With DFT (r2SCAN), we obtain for PbMoF6 (I4/m) an electronic DOS in a window of about ±0.2 eV centered on the Fermi energy of 0.746 states/eV per atom, a spin polarization P close to the Fermi level of 100 %, a largest local spin magnetic moment μ_spin of 1.738 μB and an energy relative to the R3̄m phase of 5.90 meV per atom.
With B1WC, we obtain for tetragonal BeMn₃Te₄ (P4̄m2, #115) (uniaxially strained by +2.25% along [110]) a largest local spin magnetic moment μ_spin of 4.397 μB.